First-principles data

1. PtRh2S4 [I41/amd], neutral Xe interstitial, 28-atom cell, from the pure elements: PET-OMAD-S (machine-learned potential) ΔEf 6.82 eV
2. SrRuCuO5 [C2/c], neutral Sr vacancy, 32-atom cell, from the pure elements: PET-OMat-S (machine-learned potential) ΔEf 7.10 eV
3. MgMn2Cl6 [C2/m], neutral Vac_Mn defect, 36-atom supercell, elemental reference states: rVV10 (remark: not the ground state) ΔEf 2.28 eV
4. Y2Ir4GaGe3 [P-4m2], neutral Ga-on-Y antisite, 30-atom cell, from the pure elements: DFT-PBEsol ΔEf 3.47 eV
5. VNi3Se4 [P-43m], neutral Ni_V defect, 32-atom supercell, elemental reference states: hybrid DFT (HSE06) (remark: doubtful: it includes the strain energy of another functional's geometry) ΔEf 2.12 eV
6. LaAg6Al6 [C2/m], neutral Al_Ag defect (site 1 of 3), 26-atom supercell, elemental reference states: DFT-PBEsol ΔEf 0.05 eV
7. Sr3Mg2 [P4/mmm], neutral Vac_Sr defect (site 4 of 4), 40-atom supercell, Mg-rich conditions: MS1 (remark: doubtful: it includes the strain energy of another functional's geometry) ΔEf 1.29 eV
8. NiZnGa [Pmmm], neutral Zn_i defect, 36-atom supercell, elemental reference states: DFT-PBEsol ΔEf 0.40 eV